Simulation summary

Ca2MgPAs [Cmc21] / WC / formation energy per atom: -1.14 eV atom⁻¹
LuInN2 [I41/amd] / PET-OMAD-S+D3(BJ) (machine-learned potential) / formation energy per atom: -0.85 eV atom⁻¹